First-principles data

* Nb₃O (R3̄c): r2SCAN+rVV10 formation energy -1.00 eV/atom